Simulation summary

Compound, Space group, System, Functional, Remark, Result
RbScSeS, "Pm, #6", 1 + 1 superlattice, HSE06, doubtful, orientationally averaged effective hole mass (harmonic average) 0.492 mₑ
InBr, "Fm-3m, #225", -, HISS, -, orientationally averaged effective hole mass (harmonic average) 0.287 mₑ
PNBrCl, "Cm, #8", 2 + 2 superlattice, MS1, -, orientationally averaged effective hole mass (harmonic average) 4.820 mₑ
Ga4TeSeS2, P3m1, 3 + 3 superlattice, GLLB-SC, -, orientationally averaged effective hole mass (harmonic average) 0.282 mₑ
AgAuSnO2, "C2/c, #15", -, PBEsol, -, orientationally averaged effective hole mass (harmonic average) 0.401 mₑ
full-Heusler Sr2AuBi, -, -, PBEsol, -, orientationally averaged effective hole mass (harmonic average) 0.107 mₑ
ZnSnAsP, "I2_12_12_1, #24", 1 + 1 superlattice, GLLB-SC, -, orientationally averaged effective hole mass (harmonic average) 0.118 mₑ
SrPbH2O2ClBr, P3m1, 1 + 1 superlattice, TASK, -, orientationally averaged effective hole mass (harmonic average) 2.040 mₑ; median of the optical transition energies 10.25 eV
CsKNbVN4, "F-43m, #216", 1 + 1 superlattice, r²SCAN, doubtful, orientationally averaged effective hole mass (harmonic average) 0.399 mₑ
tetragonal ZrO2, -, -, HSE06, doubtful, orientationally averaged effective hole mass (harmonic average) 1.466 mₑ
MgZrO3, "R3c, #161", -, HSE06, doubtful, orientationally averaged effective hole mass (harmonic average) 2.175 mₑ
NaLiPbGeBr3Cl3, "R3, #146", 1 + 1 superlattice, rSCAN, -, orientationally averaged effective hole mass (harmonic average) 1.763 mₑ
LiLa2AuO2Te2, P-4m2, -, HSE06, -, orientationally averaged effective hole mass (harmonic average) 0.406 mₑ
Y2H2ClI3, "P3m1, #156", -, MGGAC, -, orientationally averaged effective hole mass (harmonic average) 1.202 mₑ
HgGeS, "Pmmn, #59", -, r²SCAN, doubtful: it relaxed to a cell whose proportions differ from the given one's by over 8%, orientationally averaged effective hole mass (harmonic average) 0.308 mₑ
Sr4AgAuO4F2, "C2/m, #12", -, mBJ, -, orientationally averaged effective hole mass (harmonic average) 2.027 mₑ